YInSeS [R3m] by r2SCAN+rVV10 shifted to the HSE06 gap -> ordinary refractive index at 589 nm 3.14, refractive index nc at 589 nm 3.37
Ca2CoScO6 [P2_1/c] by r2SCAN+U shifted to the HSE06 gap -> n(589 nm) at 23° from c 3.76, n (λ = 589 nm, E at 15° to b) 3.89, real part of the refractive index at 589 nm with the electric field 58° off the a axis 3.95
CoPdPt2O6 [Cmmm] by r2SCAN+U shifted to the HSE06 gap -> refractive index for 589 nm light polarised parallel to the a-axis 2.91, refractive index nb at 589 nm 2.97, refractive index nc at 589 nm 3.18
Sr2TaVO6 [I4/m] by r2SCAN+U shifted to the HSE06 gap -> ordinary refractive index at 589 nm 2.18, refractive index nc at 589 nm 2.16
hafnium diphosphate (HfP2O7) [P-1] by r2SCAN shifted to the HSE06 gap -> n (λ = 589 nm, E at 32° to b) 1.60, n(589 nm) at 32° from c 1.62, real part of the refractive index at 589 nm with the electric field 30° off the a axis 1.63
Cs2NaTl3Br6 [C2/m] by r2SCAN+rVV10 shifted to the HSE06 gap -> RI (λ = 589 nm, ⊥ ab plane) 1.94, refractive index nb at 589 nm 1.96, refractive index for 589 nm light polarised parallel to the a-axis 1.97
Ca2AgSbS4 [Fmm2] by r2SCAN shifted to the HSE06 gap -> refractive index for 589 nm light polarised parallel to the a-axis 3.69, refractive index nb at 589 nm 3.50, refractive index nc at 589 nm 3.28
YBeF5 [C2/c] by r2SCAN shifted to the HSE06 gap -> refractive index nb at 589 nm 1.37, n(589 nm) at 30° from c 1.38, real part of the refractive index at 589 nm with the electric field 58° off the a axis 1.39